Relaxed structures from a DFT study of these cases:
- an O vacancy with added 2 H near the interface of amorphous La2O3 on amorphous SiO2
- an O vacancy near the interface of amorphous La2O3 on amorphous SiO2

They can include metastable forms and reference structures, such as a clean host or a free molecule. Learned potentials proposed many of the starting structures, and made any amorphous part.

A periodic cell (H2La36O123Si35), relaxed in r2SCAN:
196
Lattice="11 0 0 0 11 0 0 0 26.0342" pbc="T T T"
La 4.841 10.483 0.101
O 4.639 5.817 0.231
O 5.791 8.16 0.277
La 1.254 0.89 0.387
O 0.921 8.183 0.377
O 7.338 10.87 0.559
O 2.654 3.441 0.694
O 9.901 0.456 0.812
La 8.616 3.019 0.78
O 0.051 3.28 0.859
La 10.176 6.518 0.881
O 2.941 10.549 1.097
O 5.898 3.228 1.532
La 2.673 6.867 1.477
O 8.606 5.018 2.138
O 9.455 8.368 2.522
La 7.198 9.033 2.467
O 5.303 10.598 2.46
O 0.692 6.083 2.569
O 1.266 1.147 2.842
O 8.48 2.071 2.849
La 6.223 5.342 2.781
La 2.471 3.567 3.146
O 3.886 5.553 3.213
La 10.011 0.186 3.267
O 2.589 8.277 3.291
La 6.221 1.578 3.466
La 2.988 10.6 3.478
O 6.318 7.51 3.959
La 0.21 7.75 4.137
O 3.799 2.137 4.248
La 9.517 4.066 4.19
O 7.974 10.318 4.377
O 6.833 4.035 4.516
O 0.56 10.084 4.843
O 0.956 3.764 4.867
O 10.067 1.796 4.997
La 3.977 7.378 5.123
O 9.866 5.885 5.606
O 6.21 1.408 5.777
La 1.137 1.54 5.804
O 1.652 7.416 5.915
O 3.44 9.907 5.854
La 7.624 8.497 6.021
La 5.298 3.601 6.264
La 8.395 1.099 6.42
O 3.736 5.374 6.443
La 1.349 5.237 6.689
O 5.572 8.101 6.897
La 1.557 9.481 7.122
O 1.54 2.846 7.63
O 8.751 3.156 7.591
O 7.505 10.308 7.562
La 5.027 10.549 7.575
O 10.637 0.425 7.668
La 8.809 5.669 7.848
O 9.062 7.994 7.804
O 6.424 4.965 7.989
H 3.427 5.019 8.101
O 5.152 2.097 8.284
O 2.863 10.927 8.545
O 10.974 5.18 8.623
La 4.957 6.861 8.857
La 10.592 2.707 9.061
O 3.215 4.96 9.068
La 9.409 9.925 9.119
La 7.03 3.043 9.318
La 3.118 2.389 9.363
O 5.091 9.115 9.721
O 8.867 1.384 10.02
O 8.566 4.668 10.18
La 1.256 5.827 10.402
O 0.277 9.04 10.491
O 1.165 3.512 10.708
La 2.724 9.825 10.71
H 3.221 7.251 11.111
O 2.619 1.078 11.195
O 6.042 6.564 11.198
O 8.487 9.818 11.348
O 6.501 2.311 11.582
O 4.133 3.701 11.583
La 6.353 8.868 11.633
La 8.521 1.119 12.213
La 8.074 5.386 12.179
Si 5.373 3.084 12.433
O 4.823 10.477 12.398
O 10.679 6.293 12.581
La 10.342 8.82 12.574
La 1.989 2.596 12.662
La 4.386 6 12.825
O 0.005 1.381 12.972
O 1.978 5.139 13.075
O 1.648 9.581 13.057
O 8.849 3.343 13.229
O 6.025 4.36 13.2
O 8.211 7.658 13.322
O 4.636 2.017 13.455
Si 4.755 0.399 13.695
Si 0.598 5.65 13.755
O 5.714 7.672 13.91
O 9.498 10.646 14.029
Si 10.62 0.73 14.415
O 3.389 0.12 14.524
Si 2.103 10.124 14.49
O 6.153 0.224 14.556
O 10.826 4.447 14.558
Si 7.183 7.738 14.58
Si 9.514 3.457 14.684
O 0.969 6.794 14.895
O 0.906 0.035 15.159
O 10.02 2.019 15.269
O 3.551 6.296 15.407
O 2.541 8.842 15.402
O 7.394 9.081 15.472
O 7.515 6.518 15.613
O 8.374 4.059 15.697
Si 2.249 7.305 15.737
Si 6.737 10.483 15.883
O 5.701 4.746 16.161
Si 7.309 5.103 16.336
Si 4.283 5.38 16.594
O 7.827 0.401 16.658
O 5.482 10.249 16.883
O 3.17 4.255 16.952
O 2.101 7.241 17.352
O 0.974 2.897 17.701
O 7.634 5.149 17.939
O 4.51 6.377 17.851
Si 8.294 1.135 18.012
O 9.902 1.326 18.09
O 7.571 2.577 18.178
Si 2.388 3.524 18.168
Si 3.352 7.395 18.39
Si 5.191 9.863 18.415
O 3.917 8.886 18.469
O 3.382 2.352 18.652
Si 10.764 2.54 18.728
O 9.768 3.812 18.919
Si 8.146 3.929 18.875
O 6.516 9.14 19.053
O 4.829 0.205 19.25
O 7.875 0.32 19.334
O 1.96 4.554 19.355
Si 3.754 1.27 19.789
O 2.887 6.944 19.845
Si 7.59 9.9 20.012
O 0.394 2.149 20.177
O 2.426 0.478 20.266
O 9.02 9.174 20.275
O 7.601 4.06 20.393
Si 2.512 5.53 20.52
O 4.386 2.129 21.017
O 3.855 4.801 21.04
Si 1.092 0.974 21.056
O 0.327 8.189 21.241
O 0.017 10.785 21.151
Si 10.244 9.386 21.344
O 6.796 10.146 21.393
O 1.494 5.912 21.732
Si 4.376 3.516 21.846
Si 7.428 3.818 21.977
Si 1.333 7.454 22.285
O 2.861 8.051 22.29
O 5.851 3.845 22.375
O 1.61 1.527 22.486
O 7.993 2.369 22.47
O 8.11 5.023 22.793
O 9.555 9.396 22.794
Si 6.279 10.079 22.892
O 4.739 9.647 23.116
O 3.442 3.359 23.164
Si 3.848 8.345 23.517
O 6.346 0.546 23.572
Si 2.397 2.209 23.73
O 7.154 9.006 23.72
O 0.821 7.726 23.791
Si 7.529 1.647 23.862
O 4.837 7.142 23.938
Si 8.73 8.7 23.968
O 8.969 7.122 24.068
Si 8.279 5.656 24.272
O 8.769 0.841 24.542
O 1.256 2.998 24.598
O 0.894 10.299 24.741
O 3.301 1.357 24.76
O 6.954 2.708 24.905
O 3.016 8.696 24.875
O 6.835 5.923 25.004
Si 1.31 8.799 24.985
O 9.189 4.854 25.282
Si 5.544 6.849 25.401
O 9.123 9.314 25.409
La 4.83 3.532 25.644
O 1.225 5.503 25.856
Si 8.776 10.851 25.877
Si 1.239 3.926 26.001

A periodic cell (H2La36O123Si35, charge +1, net moment 1 μB), relaxed in r2SCAN:
196
Lattice="11 0 0 0 11 0 0 0 26.0342" pbc="T T T"
La 4.873 10.463 0.041
Si 1.356 3.887 0.059
O 4.599 5.771 0.075
O 5.74 8.114 0.268
O 0.928 8.186 0.354
La 1.313 0.864 0.457
O 7.39 10.848 0.566
O 9.955 0.426 0.817
La 8.706 2.975 0.758
O 2.73 3.342 0.812
O 0.115 3.302 0.921
La 10.319 6.422 0.9
O 2.995 10.461 1.099
La 2.791 7.017 1.385
O 6.083 3.229 1.514
O 8.748 4.986 2.181
La 7.237 8.98 2.391
O 5.368 10.56 2.435
O 0.884 6.104 2.597
O 9.521 8.364 2.624
La 6.414 5.285 2.736
O 8.587 2.03 2.837
O 1.303 0.965 2.952
O 4.056 5.688 2.957
La 10.04 0.037 3.286
La 2.658 3.781 3.282
La 6.355 1.513 3.412
O 2.694 8.3 3.388
La 3.111 10.611 3.466
O 6.4 7.474 3.946
O 4.083 2.26 4.125
La 9.58 3.916 4.225
La 0.201 7.611 4.224
O 7.889 10.309 4.339
O 6.941 3.989 4.519
O 0.965 3.652 4.865
La 4.021 7.138 4.936
O 10.057 1.65 5.046
O 0.351 9.879 4.957
O 3.568 4.955 5.7
O 10.03 5.771 5.657
O 6.224 1.311 5.827
La 1.183 1.493 5.797
La 7.474 8.542 5.954
O 2.98 10.745 6.009
La 5.295 3.461 6.127
O 1.816 7.384 6.105
La 8.44 0.991 6.483
La 1.386 5.134 6.712
O 5.324 8.142 6.761
La 1.324 9.406 7.13
O 8.715 3.122 7.541
La 4.839 10.723 7.471
O 9.112 8.045 7.56
O 7.345 10.264 7.649
O 1.517 2.831 7.72
O 10.647 0.259 7.768
La 8.824 5.709 7.824
O 6.233 5.023 8.069
O 4.938 2.07 8.272
O 10.903 5.237 8.602
O 3.028 9.722 8.691
H 6.541 9.377 8.833
La 4.909 6.798 8.862
O 2.876 5.532 9.002
La 10.553 2.741 9.134
La 7.011 2.964 9.232
La 9.315 9.797 9.189
La 3.156 3.081 9.38
O 5.867 9.07 9.492
O 8.829 1.364 9.994
O 8.552 4.474 10.117
La 1.031 6.039 10.427
O 0.293 8.983 10.477
O 2.46 1.345 10.85
O 1.062 3.754 10.75
La 2.459 10.046 10.868
O 5.886 6.6 11.179
H 3.166 7.52 11.161
O 6.489 2.427 11.54
O 8.463 9.934 11.466
O 4.116 3.823 11.576
La 6.431 8.836 11.762
La 8.06 5.416 12.056
La 8.513 1.206 12.225
O 4.768 10.517 12.312
Si 5.361 3.169 12.417
La 1.939 2.7 12.608
La 10.201 8.787 12.648
O 10.634 6.303 12.681
La 4.315 6.071 12.859
O 0.046 1.421 12.997
O 1.957 5.178 13.14
O 1.499 9.615 13.127
O 8.877 3.442 13.216
O 5.984 4.43 13.214
O 4.59 2.047 13.357
O 8.128 7.66 13.382
Si 4.707 0.428 13.628
Si 0.581 5.679 13.842
O 5.656 7.702 13.969
O 9.488 10.7 14.023
O 3.313 0.169 14.421
Si 10.604 0.777 14.439
O 6.08 0.238 14.522
Si 2.033 10.166 14.536
O 10.839 4.464 14.643
Si 9.49 3.521 14.7
Si 7.117 7.755 14.659
O 0.95 6.844 14.955
O 0.869 0.091 15.229
O 9.956 2.058 15.255
O 3.53 6.341 15.443
O 2.531 8.894 15.423
O 7.353 9.141 15.471
O 8.336 4.119 15.693
O 7.459 6.582 15.72
Si 2.238 7.356 15.787
Si 6.676 10.536 15.879
O 5.674 4.765 16.186
Si 7.275 5.133 16.382
O 7.766 0.464 16.64
Si 4.26 5.406 16.623
O 5.427 10.288 16.879
O 3.143 4.286 16.97
O 2.095 7.297 17.398
O 0.972 2.903 17.727
O 4.502 6.401 17.877
Si 8.272 1.167 18.005
O 7.62 5.169 17.975
O 9.883 1.348 18.078
O 7.555 2.607 18.184
Si 2.383 3.536 18.191
Si 3.353 7.421 18.432
Si 5.184 9.893 18.424
O 3.918 8.911 18.51
O 3.396 2.374 18.661
Si 10.753 2.546 18.744
O 9.762 3.822 18.934
Si 8.142 3.944 18.9
O 6.525 9.168 19.026
O 4.84 0.231 19.266
O 7.865 0.343 19.325
O 1.968 4.556 19.39
Si 3.766 1.297 19.804
O 2.899 6.945 19.88
Si 7.596 9.918 19.996
O 0.379 2.152 20.195
O 2.437 0.511 20.285
O 9.033 9.204 20.255
O 7.602 4.067 20.417
Si 2.52 5.531 20.554
O 4.406 2.148 21.033
Si 1.101 0.992 21.078
O 3.855 4.807 21.099
O 0.324 8.196 21.226
O 0.039 10.793 21.173
Si 10.251 9.401 21.333
O 6.806 10.134 21.387
O 1.495 5.925 21.757
Si 4.398 3.519 21.884
Si 7.449 3.81 21.997
Si 1.333 7.475 22.273
O 2.857 8.088 22.275
O 5.876 3.848 22.41
O 1.622 1.541 22.515
O 8.016 2.352 22.465
O 8.155 4.994 22.821
O 9.555 9.406 22.782
Si 6.304 10.072 22.889
O 4.754 9.671 23.13
O 3.489 3.326 23.216
Si 3.865 8.352 23.488
O 6.389 0.531 23.587
O 7.17 8.996 23.729
Si 2.439 2.173 23.767
O 0.819 7.754 23.78
Si 7.57 1.638 23.863
O 4.886 7.162 23.862
O 9.008 7.116 24.045
Si 8.751 8.689 23.957
Si 8.325 5.657 24.283
O 8.815 0.844 24.555
O 1.337 2.961 24.688
O 3.352 1.303 24.784
O 0.945 10.329 24.759
O 7.004 2.702 24.906
O 3.035 8.665 24.864
O 6.883 5.939 25.015
Si 1.324 8.815 24.966
O 9.235 4.869 25.31
Si 5.548 6.824 25.333
O 9.154 9.298 25.402
La 4.877 3.492 25.665
O 1.376 5.466 25.92
Si 8.829 10.836 25.873

A periodic cell (H2La36O123Si35, charge +1, net moment 1 μB), relaxed in r2SCAN:
196
Lattice="11 0 0 0 11 0 0 0 26.0342" pbc="T T T"
O 4.532 5.792 0.014
La 4.905 10.462 0.01
Si 1.343 3.889 0.082
O 5.737 8.105 0.26
O 0.921 8.199 0.318
La 1.328 0.845 0.451
O 7.403 10.845 0.553
O 9.963 0.441 0.81
La 8.697 2.98 0.753
O 2.727 3.356 0.826
O 0.106 3.296 0.947
La 10.31 6.452 0.879
O 3.022 10.425 1.054
La 2.778 7.05 1.365
O 6.06 3.279 1.556
O 8.754 5.012 2.151
La 7.249 9.017 2.428
O 5.394 10.596 2.41
O 0.849 6.114 2.593
O 9.537 8.42 2.638
O 8.598 2.044 2.849
La 6.46 5.325 2.802
O 1.291 0.895 2.932
O 4.098 5.776 2.936
La 10.049 0.043 3.287
La 2.766 3.857 3.27
La 6.351 1.552 3.44
O 2.628 8.308 3.377
La 3.172 10.609 3.424
O 6.39 7.523 4.006
O 4.007 2.206 4.14
La 9.736 3.934 4.112
La 0.226 7.636 4.239
O 7.878 10.354 4.338
O 6.956 4.002 4.551
O 1.065 3.677 4.816
La 3.994 7.217 4.949
O 10.159 1.711 5.043
O 0.297 9.909 5.062
O 10.071 5.762 5.595
La 1.315 1.519 5.674
O 3.616 5.011 5.663
O 6.202 1.339 5.832
O 3.122 10.543 5.88
La 7.386 8.556 6.031
La 5.327 3.508 6.196
O 1.817 7.412 6.155
La 8.443 1.005 6.406
La 1.45 5.122 6.734
O 5.249 8.183 6.847
La 1.413 9.529 7.124
La 4.896 10.745 7.527
O 1.559 2.774 7.628
O 8.678 3.049 7.612
O 7.38 10.32 7.629
La 8.779 5.565 7.692
O 10.546 0.247 7.841
O 8.778 7.877 7.751
O 6.271 5.024 7.975
O 5.035 2.132 8.321
O 10.873 5.093 8.54
O 2.786 10.71 8.634
La 4.844 6.753 8.862
La 10.577 2.565 9.041
O 2.884 5.354 8.985
La 9.239 9.755 9.137
La 7.016 3.016 9.319
La 3.12 2.899 9.408
H 2.544 7.826 9.731
O 4.97 9.087 9.815
O 8.791 1.408 10.086
O 8.458 4.728 10.129
La 0.902 5.926 10.366
O 10.899 8.396 10.45
H 2.855 7.558 10.512
O 1.014 3.577 10.718
La 2.951 10.12 10.798
O 2.693 1.335 11.117
O 5.881 6.559 11.131
O 8.424 9.816 11.38
O 6.487 2.505 11.625
O 4.093 3.845 11.616
La 6.315 8.836 11.643
La 7.993 5.341 12.171
La 8.43 1.116 12.259
O 4.954 10.658 12.351
Si 5.319 3.206 12.481
La 10.233 8.729 12.601
La 1.872 2.688 12.665
O 10.525 6.221 12.679
La 4.262 6.062 12.821
O 10.961 1.375 12.948
O 1.595 9.621 12.95
O 1.902 5.196 13.059
O 8.829 3.356 13.238
O 5.924 4.483 13.283
O 8.104 7.628 13.308
O 4.588 2.116 13.476
Si 4.765 0.501 13.698
Si 0.529 5.632 13.805
O 5.622 7.715 13.883
O 9.46 10.628 14.009
O 3.365 0.109 14.411
Si 10.583 0.711 14.393
Si 2.07 10.118 14.402
O 6.124 0.333 14.607
O 10.859 4.362 14.592
Si 7.087 7.748 14.577
Si 9.49 3.445 14.699
O 0.907 6.78 14.932
O 0.887 0.017 15.107
O 9.961 1.983 15.256
O 2.52 8.815 15.274
O 3.509 6.275 15.396
O 7.315 9.12 15.418
O 7.412 6.548 15.627
O 8.363 4.106 15.685
Si 2.22 7.306 15.724
Si 6.704 10.523 15.903
O 5.677 4.72 16.188
Si 7.275 5.117 16.348
Si 4.257 5.368 16.593
O 7.825 0.389 16.687
O 5.447 10.285 16.895
O 3.143 4.252 16.957
O 2.097 7.307 17.337
O 0.976 2.872 17.727
O 4.493 6.393 17.823
O 7.635 5.17 17.941
Si 8.289 1.151 18.032
O 9.898 1.327 18.121
O 7.577 2.602 18.16
Si 2.387 3.51 18.185
Si 3.348 7.413 18.383
Si 5.188 9.883 18.433
O 3.924 8.897 18.488
O 3.401 2.353 18.664
Si 10.762 2.542 18.759
O 9.773 3.824 18.919
Si 8.152 3.947 18.875
O 6.534 9.165 19.031
O 4.83 0.208 19.29
O 7.846 0.365 19.363
O 1.965 4.54 19.371
Si 3.76 1.283 19.819
O 2.887 6.932 19.827
Si 7.601 9.919 20.001
O 0.386 2.171 20.216
O 9.048 9.217 20.233
O 2.425 0.507 20.301
O 7.609 4.071 20.395
Si 2.516 5.527 20.524
O 4.393 2.144 21.043
Si 1.097 1.004 21.099
O 3.849 4.807 21.079
O 0.342 8.219 21.193
O 0.024 10.815 21.2
Si 10.254 9.408 21.323
O 6.818 10.109 21.396
O 1.492 5.933 21.723
Si 4.39 3.526 21.879
Si 7.446 3.825 21.978
Si 1.343 7.484 22.238
O 2.872 8.086 22.241
O 5.873 3.858 22.387
O 1.626 1.557 22.53
O 8.016 2.374 22.466
O 8.141 5.015 22.807
O 9.543 9.371 22.764
Si 6.305 10.081 22.892
O 4.752 9.688 23.121
O 3.485 3.351 23.217
Si 3.874 8.355 23.46
O 6.388 0.548 23.572
O 0.822 7.762 23.742
Si 2.444 2.195 23.779
O 4.915 7.182 23.827
O 7.166 9.023 23.759
Si 7.568 1.652 23.859
Si 8.747 8.691 23.963
O 8.979 7.116 24.082
Si 8.302 5.648 24.285
O 8.816 0.857 24.546
O 1.335 2.966 24.707
O 0.962 10.339 24.725
O 3.365 1.328 24.79
O 3.035 8.651 24.832
O 6.994 2.701 24.916
Si 1.329 8.821 24.93
O 6.853 5.904 25.018
O 9.224 4.856 25.299
Si 5.531 6.825 25.315
O 9.185 9.313 25.39
La 4.875 3.517 25.683
O 1.35 5.467 25.934
Si 8.842 10.845 25.864

A periodic cell (H2La36O123Si35, charge -1, net moment 1 μB), relaxed in r2SCAN:
196
Lattice="11 0 0 0 11 0 0 0 26.0342" pbc="T T T"
Si 1.305 3.893 0.086
La 4.841 10.443 0.083
O 5.691 8.092 0.248
O 0.895 8.194 0.336
La 1.27 0.859 0.473
O 7.34 10.846 0.55
O 9.908 0.422 0.817
La 8.652 2.992 0.803
O 0.057 3.263 0.897
O 2.674 3.359 0.852
La 10.258 6.465 0.968
O 2.954 10.444 1.087
La 2.741 6.986 1.407
O 6.047 3.254 1.551
O 8.719 4.985 2.199
La 7.205 8.994 2.446
O 5.329 10.543 2.434
O 0.803 6.091 2.638
O 9.49 8.348 2.619
O 8.552 2.018 2.848
La 6.405 5.312 2.823
O 1.214 0.916 2.879
O 4.05 5.711 2.928
La 10.014 0.034 3.301
La 2.693 3.775 3.366
O 2.629 8.275 3.352
La 6.304 1.503 3.479
La 3.051 10.601 3.494
O 6.369 7.493 3.981
O 3.969 2.093 4.093
La 9.621 3.914 4.251
La 0.188 7.612 4.304
O 7.847 10.311 4.334
O 6.928 3.993 4.542
O 0.996 3.58 4.916
O 10.057 1.651 5.044
La 3.982 7.243 4.973
O 0.405 9.917 4.982
O 3.614 4.955 5.62
O 10.03 5.741 5.635
O 6.224 1.384 5.814
La 1.123 1.407 5.878
O 3.243 10.192 5.9
La 7.451 8.545 6.031
O 1.804 7.332 6.071
La 5.357 3.548 6.253
La 8.408 1.04 6.505
La 1.488 5.068 6.771
O 5.327 8.072 6.862
La 1.453 9.402 7.181
O 8.703 3.167 7.523
O 9.191 8.062 7.468
O 7.376 10.267 7.636
La 4.901 10.607 7.601
O 10.593 0.338 7.679
O 1.461 2.769 7.698
La 8.859 5.731 7.832
O 6.343 5.039 7.997
O 5.061 2.096 8.283
O 10.951 5.202 8.604
O 2.764 10.881 8.59
O 2.971 5.156 8.935
La 4.774 6.759 8.914
H 2.414 7.899 8.921
La 10.51 2.752 9.126
La 9.341 9.83 9.123
La 7 3.043 9.274
La 3.086 2.579 9.401
O 4.943 9.097 9.727
O 8.781 1.381 9.953
O 8.618 4.502 10.13
La 1.253 5.87 10.37
O 0.253 9.114 10.438
O 1.111 3.557 10.742
La 2.693 9.88 10.709
O 5.914 6.526 11.142
O 2.637 1.16 11.195
H 3.16 7.271 11.216
O 8.438 9.933 11.381
O 6.47 2.364 11.541
La 6.351 8.836 11.532
O 4.114 3.759 11.563
La 8.091 5.45 12.047
La 8.478 1.157 12.183
Si 5.358 3.136 12.41
O 4.905 10.526 12.371
La 10.266 8.813 12.515
O 10.678 6.303 12.624
La 1.964 2.619 12.684
O 10.965 1.419 12.938
La 4.359 6.021 12.851
O 1.599 9.59 13.045
O 1.981 5.144 13.127
O 8.845 3.425 13.195
O 6.017 4.399 13.186
O 8.185 7.665 13.328
O 4.622 2.061 13.428
Si 4.763 0.439 13.662
Si 0.597 5.662 13.79
O 5.685 7.72 13.877
O 9.484 10.658 14.01
Si 10.588 0.759 14.38
O 3.379 0.13 14.455
Si 2.074 10.154 14.46
O 6.127 0.308 14.586
O 10.832 4.451 14.592
Si 7.145 7.773 14.563
Si 9.49 3.499 14.657
O 0.963 6.799 14.942
O 0.902 0.106 15.123
O 9.962 2.04 15.233
O 3.553 6.348 15.435
O 2.502 8.888 15.407
O 7.353 9.124 15.45
O 7.45 6.576 15.638
O 8.358 4.11 15.681
Si 2.239 7.347 15.756
Si 6.714 10.525 15.88
O 5.687 4.76 16.175
Si 7.294 5.142 16.33
Si 4.277 5.409 16.604
O 7.818 0.415 16.675
O 5.462 10.286 16.889
O 3.159 4.285 16.959
O 2.106 7.288 17.376
O 0.988 2.891 17.72
O 7.638 5.184 17.935
O 4.513 6.394 17.87
Si 8.29 1.169 18.012
O 9.902 1.344 18.107
O 7.58 2.618 18.159
Si 2.392 3.545 18.177
Si 3.36 7.416 18.408
Si 5.19 9.895 18.421
O 3.928 8.906 18.497
O 3.402 2.39 18.672
Si 10.767 2.558 18.741
O 9.782 3.842 18.902
Si 8.159 3.963 18.864
O 6.526 9.184 19.046
O 4.821 0.229 19.265
O 7.853 0.383 19.348
O 1.953 4.576 19.359
Si 3.759 1.302 19.809
O 2.904 6.949 19.86
Si 7.588 9.953 20.009
O 0.382 2.182 20.204
O 2.422 0.525 20.286
O 9.027 9.239 20.251
O 7.636 4.078 20.392
Si 2.503 5.543 20.532
O 4.401 2.145 21.039
Si 1.095 1.018 21.093
O 3.82 4.796 21.084
O 0.301 8.222 21.212
O 0.026 10.823 21.188
Si 10.234 9.43 21.341
O 6.798 10.173 21.395
O 1.469 5.945 21.723
Si 4.389 3.525 21.881
Si 7.452 3.824 21.975
O 2.827 8.113 22.242
Si 1.31 7.492 22.257
O 5.875 3.884 22.35
O 1.622 1.57 22.521
O 7.993 2.363 22.461
O 8.158 4.997 22.812
O 9.523 9.422 22.779
Si 6.265 10.115 22.888
O 4.713 9.706 23.078
O 3.497 3.336 23.218
Si 3.836 8.386 23.458
O 6.338 0.577 23.573
O 7.13 9.044 23.73
Si 2.433 2.2 23.787
O 4.869 7.203 23.809
O 0.795 7.754 23.76
Si 7.531 1.665 23.869
O 8.944 7.135 24.007
Si 8.708 8.71 23.954
Si 8.284 5.67 24.282
O 8.766 0.847 24.547
O 1.332 3.001 24.685
O 0.91 10.332 24.725
O 3.334 1.324 24.799
O 3.005 8.682 24.83
O 6.968 2.735 24.904
O 6.822 5.937 24.97
Si 1.295 8.822 24.955
O 9.185 4.908 25.331
Si 5.488 6.823 25.294
O 9.121 9.307 25.394
La 4.829 3.487 25.741
Si 8.782 10.842 25.875
O 1.299 5.471 25.953
O 4.499 5.772 26.01

A periodic cell (H2La36O123Si35), relaxed in r2SCAN:
196
Lattice="11 0 0 0 11 0 0 0 26.0342" pbc="T T T"
O 4.585 5.757 0.045
Si 1.353 3.891 0.059
La 4.874 10.447 0.078
O 5.727 8.098 0.267
O 0.931 8.187 0.362
La 1.311 0.87 0.462
O 7.386 10.835 0.573
O 9.953 0.421 0.816
La 8.704 2.978 0.782
O 2.72 3.338 0.818
O 0.108 3.294 0.904
La 10.313 6.425 0.939
O 2.988 10.466 1.101
La 2.795 7.003 1.4
O 6.088 3.212 1.515
O 8.75 4.96 2.207
La 7.234 8.955 2.423
O 5.361 10.536 2.446
O 0.89 6.104 2.614
O 9.511 8.298 2.595
O 8.578 2.008 2.839
La 6.414 5.267 2.758
O 1.286 0.971 2.919
O 4.058 5.665 2.943
La 10.045 0.034 3.289
La 2.642 3.764 3.311
La 6.35 1.488 3.43
O 2.745 8.288 3.377
La 3.072 10.603 3.49
O 6.416 7.442 3.959
O 4.083 2.232 4.113
La 9.543 3.883 4.294
La 0.166 7.582 4.254
O 7.903 10.253 4.356
O 6.922 3.959 4.52
O 0.943 3.624 4.885
La 4.03 7.126 4.942
O 0.394 9.868 4.892
O 10.034 1.61 5.051
O 10.024 5.765 5.647
O 3.56 4.916 5.658
O 6.25 1.291 5.824
La 1.164 1.458 5.857
La 7.524 8.522 5.995
O 2.957 10.738 5.998
La 5.281 3.425 6.136
O 1.826 7.357 6.075
La 8.453 0.963 6.531
La 1.403 5.117 6.712
O 5.331 8.127 6.763
La 1.221 9.348 7.131
O 9.431 8.171 7.373
O 8.737 3.14 7.495
La 4.797 10.666 7.473
O 10.693 0.319 7.705
O 1.541 2.841 7.731
O 7.362 10.19 7.674
La 8.874 5.777 7.861
O 6.204 4.971 8.06
O 4.928 2.036 8.258
O 10.913 5.234 8.587
O 2.933 9.705 8.649
La 4.928 6.781 8.869
H 6.431 9.343 8.95
O 2.879 5.526 8.98
La 10.554 2.753 9.123
La 7.021 2.966 9.189
La 9.331 9.758 9.195
La 3.178 3.085 9.383
O 5.641 9.177 9.519
O 8.828 1.357 9.939
O 8.594 4.426 10.096
La 1.027 6.036 10.439
O 0.309 9.058 10.466
O 1.074 3.753 10.751
La 2.491 10.036 10.845
O 2.491 1.342 10.851
O 5.816 6.597 11.172
H 3.086 7.49 11.191
O 6.491 2.454 11.511
O 8.458 9.982 11.473
O 4.112 3.832 11.584
La 6.462 8.816 11.724
La 8.07 5.445 11.988
La 8.522 1.232 12.182
O 4.8 10.513 12.321
Si 5.372 3.185 12.409
La 1.958 2.689 12.601
La 10.197 8.79 12.61
O 10.66 6.306 12.688
La 4.306 6.075 12.861
O 0.036 1.446 12.981
O 1.507 9.628 13.114
O 8.882 3.475 13.203
O 5.99 4.442 13.212
O 1.96 5.148 13.189
O 4.614 2.053 13.349
O 8.145 7.647 13.386
Si 4.721 0.433 13.623
Si 0.584 5.681 13.862
O 5.665 7.714 13.958
O 9.48 10.717 14.009
O 3.316 0.188 14.408
Si 10.594 0.796 14.418
O 6.075 0.256 14.546
Si 2.031 10.188 14.518
Si 7.124 7.757 14.649
Si 9.475 3.54 14.691
O 10.811 4.499 14.684
O 0.957 6.856 14.969
O 0.868 0.12 15.207
O 9.945 2.074 15.243
O 2.52 8.925 15.429
O 3.537 6.376 15.459
O 7.364 9.144 15.465
O 8.312 4.114 15.692
O 7.444 6.595 15.734
Si 2.238 7.386 15.791
Si 6.68 10.531 15.878
O 5.663 4.773 16.199
Si 7.267 5.139 16.38
Si 4.256 5.43 16.63
O 7.766 0.454 16.655
O 5.434 10.266 16.884
O 3.133 4.313 16.978
O 2.097 7.329 17.405
O 0.978 2.904 17.729
O 4.499 6.415 17.892
Si 8.276 1.168 18.006
O 7.619 5.17 17.976
O 9.889 1.35 18.074
O 7.559 2.607 18.187
Si 2.383 3.549 18.193
Si 3.35 7.435 18.444
Si 5.192 9.897 18.432
O 3.923 8.922 18.545
O 3.405 2.393 18.659
Si 10.756 2.548 18.741
O 9.767 3.825 18.928
Si 8.145 3.947 18.896
O 6.531 9.177 19.042
O 4.851 0.249 19.257
O 7.88 0.352 19.335
O 1.959 4.557 19.4
Si 3.776 1.311 19.798
O 2.884 6.949 19.885
Si 7.604 9.93 20.008
O 0.376 2.15 20.194
O 2.446 0.524 20.277
O 9.038 9.209 20.262
O 7.615 4.065 20.418
Si 2.517 5.535 20.56
O 4.416 2.157 21.028
Si 1.109 0.996 21.077
O 3.858 4.813 21.093
O 0.317 8.189 21.234
O 0.056 10.788 21.171
Si 10.255 9.403 21.341
O 6.816 10.157 21.397
O 1.496 5.923 21.767
Si 4.405 3.528 21.882
Si 7.458 3.807 21.999
Si 1.33 7.474 22.284
O 2.849 8.095 22.274
O 5.883 3.86 22.401
O 1.629 1.547 22.511
O 8.012 2.344 22.465
O 8.172 4.983 22.824
O 9.555 9.419 22.787
Si 6.298 10.086 22.895
O 4.749 9.676 23.11
O 3.493 3.332 23.208
Si 3.861 8.362 23.486
O 6.375 0.543 23.594
O 7.167 9.01 23.731
Si 2.444 2.182 23.767
O 0.818 7.752 23.788
Si 7.566 1.64 23.871
O 4.884 7.171 23.85
O 9 7.121 24.016
Si 8.748 8.695 23.957
Si 8.326 5.662 24.283
O 8.804 0.831 24.554
O 1.342 2.976 24.677
O 3.354 1.311 24.781
O 0.942 10.328 24.754
O 7.01 2.714 24.906
O 3.035 8.672 24.861
O 6.877 5.945 24.995
Si 1.323 8.816 24.976
O 9.229 4.887 25.324
Si 5.538 6.817 25.323
O 9.153 9.293 25.402
La 4.871 3.473 25.69
O 1.371 5.469 25.926
Si 8.823 10.829 25.88
